DFT results

We ran HSE06 on a (100)-oriented surface of CaCo2P2 [P4/nmm] (7.7 Å thin film) and found that its density of states within about 0.2 eV of the Fermi level is 0.488 states/eV per atom.

We ran r2SCAN+rVV10 on the (100) surface of VFePtPd [I-4m2] (3.8 Å film) and found that its density of states within about 0.2 eV of the Fermi level is 0.824 states/eV per atom, its spin polarisation near the Fermi level is -3.38 % and its largest spin moment on one atom is 3.330 μB.

When a (100)-oriented surface of TaRuRhGa [I-4m2] (8.2 Å thin film) is calculated with HISS, the density of states within about 0.2 eV of the Fermi level is 0.476 states/eV per atom.

When a (100)-oriented surface of LaRhPdSbAs [P4/nmm] (4.5 Å thin film) is calculated with PBEsol, the density of states within about 0.2 eV of the Fermi level is 0.476 states/eV per atom.

When Ni5Zn2As [I4/mmm] is calculated with LDA, the density of states within about 0.2 eV of the Fermi level is 0.779 states/eV per atom.

When Pd7InGe2 [I4/mmm] is calculated with mBEEF, the density of states within about 0.2 eV of the Fermi level is 0.289 states/eV per atom.

We ran optB88-vdW on a (11-20)-oriented surface of SrMg2Pt [R3m] (6.9 Å thin film) and found that its density of states within about 0.2 eV of the Fermi level is 0.489 states/eV per atom.

We ran BEEF-vdW on a (010)-oriented surface of Sc5As4Se [Immm] (10.8 Å thin film) and found that its density of states within about 0.2 eV of the Fermi level is 0.252 states/eV per atom.

We ran optPBE-vdW on a (11-20)-oriented surface of Pt3Cu [R-3m] (6.8 Å thin film) and found that its density of states within about 0.2 eV of the Fermi level is 1.408 states/eV per atom.

When the (10-10) surface of Zr2Pd4ZnAl [P-3m1] (3.7 Å film) is calculated with LDA, the density of states within about 0.2 eV of the Fermi level is 0.807 states/eV per atom.

When Ag4Sn [I4/m] is calculated with PBEsol, the density of states within about 0.2 eV of the Fermi level is 0.264 states/eV per atom, the shear modulus (Hill average) is 26.95 GPa, the Young's modulus (Hill average) is 74.49 GPa, the elastic constant C11 is 135.2 GPa, the elastic constant C12 is 90.23 GPa and the elastic constant C13 is 92.58 GPa.

We ran LDA on a (110) film of Sr4RhAg2 (about 13 Å thick (on the ordered crystal's own axes), with Ca for the outermost Sr) and found that its density of states within about 0.2 eV of the Fermi level is 0.660 states/eV per atom.

We ran MS0 on a (100)-oriented surface of ZrCoGe [P4/nmm] (3.8 Å thin film) and found that its density of states within about 0.2 eV of the Fermi level is 0.866 states/eV per atom.

When Ba2ZnIn [Fm-3m] is calculated with AM05, the density of states within about 0.2 eV of the Fermi level is 0.754 states/eV per atom and the mean Fermi velocity is 4.861 10⁵ m/s.

We ran SG4 on a (0001)-oriented surface of Au2Sn3 [P6_3/mmc] (6.6 Å thin film) and found that its density of states within about 0.2 eV of the Fermi level is 0.525 states/eV per atom.

We ran HSE06+D3(BJ) on a two-dimensional crystal of NbMo2SSe5 [Cm] (1 layer thick) and found that its density of states within about 0.2 eV of the Fermi level is 0.263 states/eV per atom.